First-principles data

crystal	space group	system	theory	remark	result
diamond cubic Si	Fd-3m	Sb on Si's site next to Zn on Si's site, net spin 1 μB at charge 0 and 0 μB at charge -1	DD-r2SCAN	-	generalised configuration coordinate offset ΔQ between the 0 and -1 charge states 1.23 amu^½ Å; maximum ionic displacement between the 0 and -1 charge states 0.07 Å
wurtzite GaN	P63mc	F on N's site next to Ge on Ga's site, net spin 1 μB at charge +2 and 0 μB at charge +1	HISS	one charge is never the lowest (negative U); the pair isn't bound at some charges	generalised configuration coordinate offset ΔQ between the +2 and +1 charge states 2.69 amu^½ Å; maximum ionic displacement between the +2 and +1 charge states 0.33 Å
alpha-aluminum oxide	R-3c, No. 167	Feᵢ center, spin magnetic moments of 0 and 1 μB in charge states +2 and +1, respectively, metastable in charge state +1	r2SCAN	the spin is unsure; a lower electronic state was found	generalised configuration coordinate offset ΔQ between the +2 and +1 charge states 1.34 amu^½ Å; maximum ionic displacement between the +2 and +1 charge states 0.16 Å
ZB indium(III) phosphide	-	As(In) center, overall spin moment 1 μB when the defect charge is +1, 0 μB when it is 0	r2SCAN	-	generalised configuration coordinate offset ΔQ between the +1 and 0 charge states 1.63 amu^½ Å; maximum ionic displacement between the +1 and 0 charge states 0.08 Å